DFT results

1. a shorted capacitor of wurtzite Zn0.67Mg0.33O (0001) between Al-ended RuAl(001) electrodes, 8 cation planes thick, ordered alloy with zigzag chains of the rarer cation, CsCl-type RuAl strained to fit the film, abrupt single-domain model: r²SCAN+rVV10 (remark: not checked against measurements; the electrode is strained by up to 5.9%; sensitive to the k-mesh; carriers spilled into the film in r2SCAN+rVV10, so barriers and fields reflect a pinned band edge, not the interface) electric displacement field in the film's middle 81.2 μC/cm²
2. a shorted capacitor of wurtzite ZnO (0001) between C-ended TiC(111) electrodes, 8 cation planes thick, rock-salt TiC strained to fit the film, abrupt single-domain model: r²SCAN+rVV10 (remark: not checked against measurements; the electrode is strained by up to 5.7%; an electrode reconstructed; sensitive to the k-mesh; a band edge is near the Fermi level in r2SCAN+rVV10, so carriers may spill into the film) electric displacement field in the film's middle 89.5 μC/cm²